Calculated properties

GaIrO4 (I41md)
functional: r²SCAN, with independent particles
Im(ñ) of the film at 365 nm: 0.67
film n at 365 nm: 1.95

wolframite-type MnMoO4
functional: r²SCAN+U with the gap of HSE06, with independent particles
Im(ñ) of the film at 365 nm: 0.92
film n at 365 nm: 2.81

half-Heusler NiZnSb
functional: r²SCAN, with independent particles
Im(ñ) of the film at 365 nm: 2.61
film n at 365 nm: 1.76

cobalt ludwigite (Co3O2(BO3))
functional: r²SCAN+U with the gap of HSE06, with independent particles
Im(ñ) of the film at 365 nm: 0.25
film n at 365 nm: 2.75

Cu2SnTeSe2 (Imm2)
functional: r²SCAN, with independent particles
Im(ñ) of the film at 365 nm: 1.39
film n at 365 nm: 2.83

ScPtGa (Pnma)
functional: r²SCAN, with independent particles
Im(ñ) of the film at 365 nm: 2.38
film n at 365 nm: 2.70

HfTaB4 (P6/mmm)
functional: r²SCAN, with independent particles
Im(ñ) of the film at 365 nm: 2.29
film n at 365 nm: 2.59

epsilon-Ti2N (P42/mnm)
functional: r²SCAN, with independent particles
Im(ñ) of the film at 365 nm: 2.34
film n at 365 nm: 2.26

Ga3S4 (Fd-3m)
functional: r²SCAN, with independent particles
Im(ñ) of the film at 365 nm: 0.52
film n at 365 nm: 3.15

NbTe2 (P63mc)
functional: r²SCAN, with independent particles
Im(ñ) of the film at 365 nm: 2.06
film n at 365 nm: 3.96

wurtzite InP (P63mc)
functional: r²SCAN+rVV10 with the gap of HSE06, with independent particles
Im(ñ) of the film at 365 nm: 0.74
film n at 365 nm: 4.00

Y4Ag3In (R-3m)
functional: r²SCAN, with independent particles
Im(ñ) of the film at 365 nm: 2.16
film n at 365 nm: 2.18

Ti3H4 (Fd-3m)
functional: r²SCAN, with independent particles
Im(ñ) of the film at 365 nm: 3.01
film n at 365 nm: 2.22

CoCrO4 (Cmcm)
functional: r²SCAN with the gap of HSE06, with independent particles
Im(ñ) of the film at 365 nm: 0.90
film n at 365 nm: 2.77

Co2FeO4 (Imma)
functional: r²SCAN+U with the gap of HSE06, with independent particles
Im(ñ) of the film at 365 nm: 0.20
film n at 365 nm: 2.93

Y5Mo2O12 (C2/m)
functional: r²SCAN with the gap of HSE06, with independent particles
Im(ñ) of the film at 365 nm: 0.00
film n at 365 nm: 2.32